DFT results

amorphous InGaZnO4 with a low mass density of 4.75 g cm⁻³, O atom (neighbours Zn at 1.87 Å (which has 3 O), Zn at 1.95 Å (4 O), Ga at 2.04 Å (3 O); 2.96 Å from the defect) at an O vacancy (charge 0; the missing O was bonded to 1 In and 2 Ga; nearest metals Ga at 1.5 Å, In at 1.9 Å, Ga at 2.7 Å, Zn at 3.2 Å and Zn at 3.3 Å), spectral broadening 1 eV, measured ZnO peak used as the energy calibration standard | r2SCAN with a full core hole (remark: such values missed their lab check; a learned potential made the glass) | O K-edge absorption threshold (taken at a cross-section of 0.25 Mb) 531.61 eV | O K-edge absorption centroid position in the 528–548 eV window 538.41 eV | energy position of peak 1 of 3 in the O K-edge X-ray absorption near-edge structure 533.0 eV | photon energy of O K-edge absorption peak 2 of 3 536.6 eV | hν at O K-edge XAS peak 3 of 3 539.0 eV
amorphous In-Zn-O with In:Zn = 1:3, O atom (neighbours Zn at 2.07 Å (which has 4 O), In at 2.14 Å (6 O), In at 2.18 Å (6 O), In at 2.18 Å (6 O)), defect-free, melt-quenched sample 4, broadened by 1 eV, energy scale aligned to the experimental peak of ZnO | r2SCAN with a full core hole (remark: such values missed their lab check; a learned potential made the glass) | O K-edge absorption threshold (taken at a cross-section of 0.25 Mb) 531.91 eV | O K-edge absorption centroid position in the 528–548 eV window 538.32 eV | energy position of peak 1 of 4 in the O K-edge X-ray absorption near-edge structure 534.1 eV | photon energy of O K-edge absorption peak 2 of 4 538.2 eV | hν at O K-edge XAS peak 3 of 4 540.1 eV | position of the 4th of 4 absorption peaks at the O K edge 545.3 eV
amorphous phase of In-Ga-Zn-O with 1:1:2 cation stoichiometry, O atom (neighbours Ga at 1.84 Å (which has 4 O), Zn at 1.91 Å (4 O), In at 2.12 Å (5 O)), defect-free, melt-quenched sample 3, broadened by 1 eV, energy scale aligned to the experimental peak of ZnO | LAK with a full core hole on r2SCAN geometries (remark: such values missed their lab check; a learned potential made the glass) | O K-edge absorption threshold (taken at a cross-section of 0.25 Mb) 532.15 eV | O K-edge absorption centroid position in the 528–548 eV window 538.64 eV | energy position of peak 1 of 2 in the O K-edge X-ray absorption near-edge structure 533.8 eV | photon energy of O K-edge absorption peak 2 of 2 538.5 eV
amorphous In-Ga-O with In:Ga = 3:1, mean spectrum of 8 random O atoms, defect-free, melt-quenched sample 4, broadened by 1 eV, energy scale aligned to the experimental peak of ZnO | LAK with a full core hole on r2SCAN geometries (remark: such values missed their lab check; a learned potential made the glass) | O K-edge absorption threshold (taken at a cross-section of 0.25 Mb) 531.77 eV | O K-edge absorption centroid position in the 528–548 eV window 538.47 eV | energy position of peak 1 of 2 in the O K-edge X-ray absorption near-edge structure 533.7 eV | photon energy of O K-edge absorption peak 2 of 2 538.1 eV
amorphous phase of In-Ga-Zn-O with 1:3:6 cation stoichiometry, O atom (neighbours Ga at 1.82 Å (which has 4 O), Zn at 1.97 Å (5 O), In at 2.03 Å (6 O)), defect-free, melt-quenched sample 4, broadened by 1 eV, energy scale aligned to the experimental peak of ZnO | LAK with a full core hole on r2SCAN geometries (remark: such values missed their lab check; a learned potential made the glass) | O K-edge absorption threshold (taken at a cross-section of 0.25 Mb) 531.89 eV | O K-edge absorption centroid position in the 528–548 eV window 538.62 eV | energy position of peak 1 of 2 in the O K-edge X-ray absorption near-edge structure 534.0 eV | photon energy of O K-edge absorption peak 2 of 2 536.4 eV
amorphous phase of In-Ga-Zn-O with 4:1:1 cation stoichiometry, O atom (neighbours In at 2.05 Å (which has 5 O), In at 2.11 Å (6 O), Zn at 2.16 Å (5 O), In at 2.19 Å (6 O)), defect-free, melt-quenched sample 3, broadened by 1 eV, energy scale aligned to the experimental peak of ZnO | r2SCAN with a full core hole (remark: such values missed their lab check; a learned potential made the glass) | O K-edge absorption threshold (taken at a cross-section of 0.25 Mb) 531.62 eV | O K-edge absorption centroid position in the 528–548 eV window 538.60 eV | energy position of peak 1 of 3 in the O K-edge X-ray absorption near-edge structure 533.0 eV | photon energy of O K-edge absorption peak 2 of 3 540.2 eV | hν at O K-edge XAS peak 3 of 3 545.6 eV
amorphous phase of In-Ga-Zn-O with 5:1:6 cation stoichiometry, O atom (neighbours Zn at 1.96 Å (which has 4 O), Zn at 1.99 Å (5 O), Zn at 2.07 Å (4 O), In at 2.18 Å (5 O)), defect-free, melt-quenched sample 4, broadened by 1 eV, energy scale aligned to the experimental peak of ZnO | LAK with a full core hole on r2SCAN geometries (remark: such values missed their lab check; a learned potential made the glass) | O K-edge absorption threshold (taken at a cross-section of 0.25 Mb) 531.67 eV | O K-edge absorption centroid position in the 528–548 eV window 538.64 eV | energy position of peak 1 of 4 in the O K-edge X-ray absorption near-edge structure 533.0 eV | photon energy of O K-edge absorption peak 2 of 4 534.8 eV | hν at O K-edge XAS peak 3 of 4 541.4 eV | position of the 4th of 4 absorption peaks at the O K edge 546.1 eV
amorphous phase of In-Ga-Zn-O with 2:1:1 cation stoichiometry, O atom (neighbours Zn at 1.97 Å (which has 5 O), In at 2.10 Å (5 O), In at 2.21 Å (5 O), In at 2.48 Å (5 O)), defect-free, melt-quenched sample 4, broadened by 1 eV, energy scale aligned to the experimental peak of ZnO | r2SCAN with a full core hole (remark: such values missed their lab check; a learned potential made the glass) | O K-edge absorption threshold (taken at a cross-section of 0.25 Mb) 531.16 eV | O K-edge absorption centroid position in the 528–548 eV window 538.56 eV | energy position of peak 1 of 4 in the O K-edge X-ray absorption near-edge structure 532.5 eV | photon energy of O K-edge absorption peak 2 of 4 535.8 eV | hν at O K-edge XAS peak 3 of 4 540.3 eV | position of the 4th of 4 absorption peaks at the O K edge 543.2 eV